{"formula": "rhombohedral Ta₂Nb₅", "sg": "R-3m", "xc": "vdW-DF-C09", "calculated bandgap [eV]": 0.0}
{"formula": "ZrCu2Ga", "sg": "Fm-3m", "xc": "rev-vdW-DF2", "near-Fermi-level density of states (DOS, window half-width ≈ 0.2 eV) [states/eV per atom]": 0.293, "average band velocity magnitude at EF [10⁵ m/s]": 7.592}
{"formula": "tetragonal RbMgSb", "sg": "P4/nmm", "xc": "r2SCAN+D3(BJ)-ATM", "calculated largest eigenvalue gap in the neighborhood of the Fermi level [eV]": 1.508, "calculated occupied-unoccupied gap [eV]": 1.508}
{"formula": "orthorhombic Co₄Al₃Ge", "sg": "Pmmm", "case": "neutral Co vacancy defect (Vac_Co) (next to 6 Al, 6 Co and 2 Ge), supercell size: 32 atoms", "xc": "PBEsol", "near-Fermi-level density of states (DOS, window half-width ≈ 0.4 eV) [states/eV per atom]": 0.535, "spin polarization near the Fermi level [%]": 10.04, "net spin magnetisation per cell [Bohr magnetons]": 2.405, "largest single-site spin moment (m_max) [Bohr magnetons]": 0.377}
{"formula": "orthorhombic Co₂Al", "sg": "Cmmm", "xc": "PBEsol", "magnetic moment [Bohr magnetons per atom]": 0.6}
{"formula": "orthorhombic Fr₂Ga₃", "sg": "Fmmm", "case": "Ga-site In (In_Ga) (5-fold site), 1 of 18 replaced", "xc": "r2SCAN", "cell parameter a [Å]": 8.914, "b [Å]": 8.912, "c lattice constant [Å]": 17.47, "mean dopant–neighbour distance over the 5 closest atoms [Å]": 2.786, "volume change per atom [%]": 1.223}
{"formula": "trigonal Ba₅Nb₄O₁₅", "sg": "P-3m1", "case": "O-site P (P_O) (site 3 of 3), 1 of 15 replaced", "xc": "r2SCAN", "cell parameter a [Å]": 5.985, "c lattice constant [Å]": 12.13, "mean separation between the doped site and its nearest neighbour (NN) [Å]": 2.484, "volume change per atom [%]": 6.383}
{"formula": "orthorhombic Pb₃S₂Se", "sg": "Immm", "xc": "PET-OMat-S (machine-learned potential)", "G_VRH [GPa]": 24.15, "aggregate Young's modulus Y (VRH) [GPa]": 62.39, "VRH Poisson's ratio": 0.291, "longitudinal sound velocity vl (polycrystalline) [km/s]": 3.299, "isotropic aggregate VS [km/s]": 1.790, "ΘD (elastic) [K]": 195.6}
{"formula": "stibnite Sb2S3", "sg": "Pnma", "case": "sheet, 2 layers", "xc": "rev-vdW-DF2", "cleavage energy [J/m^2]": 0.5}
{"formula": "SnTaO3", "sg": "C2", "case": "In substituting for Sn (site 2 of 2), 1 in 6", "xc": "PBEsol", "remark": "doubtful: the moment doesn't fit the electron count, so bands are partly filled on this k-mesh", "net spin magnetisation per cell [Bohr magnetons]": 0.559, "largest single-site spin moment (m_max) [Bohr magnetons]": 0.024}
{"formula": "monoclinic Pd₅PtB₄", "sg": "C2", "xc": "BLYP", "near-Fermi-level density of states (DOS, window half-width ≈ 0.4 eV) [states/eV per atom]": 0.164}
{"formula": "tetragonal ordered In₀.₈Al₀.₂P", "sg": "I-4m2", "xc": "PET-OMAD-S (machine-learned potential)", "G_VRH [GPa]": 32.50, "aggregate Young's modulus Y (VRH) [GPa]": 84.17, "C11 [GPa]": 118.8, "C12 [GPa]": 32.56, "C13 [GPa]": 54.67, "C33 [GPa]": 94.74}